Formula & Space group & System & Method & Remark & r2SCAN+U+rVV10 mean lattice thermal conductivity κ$_l$ at room temperature [W/m·K] & Minimum over directions of the lattice thermal conductivity κ$_l$ at room temperature from Boltzmann transport using r2SCAN with a Hubbard U correction [W/m·K] & Ratio of maximum to minimum directional lattice thermal conductivity at room temperature from the Boltzmann transport equation with r2SCAN+U \\
\hline
nickel(II) aluminate (NiAl$_2$O$_4$) & Imma & temperature: 300 & Boltzmann equation in r²SCAN+U+rVV10 & without scattering by spins & 40.4 & 39.45 & 1.04 \\
manganese vanadium chloride MnV$_3$Cl$_8$ & P$\bar{3}$m1 & temperature: 300 & Boltzmann equation in r²SCAN+U+rVV10 & without scattering by spins & 9.7 & 0.69 & 20.58 \\
NiAs$_2$O$_6$ & P$\bar{3}$1m & temperature: 300 & Boltzmann equation in r²SCAN+U+rVV10 & without scattering by spins & 24.4 & 16.91 & 1.67 \\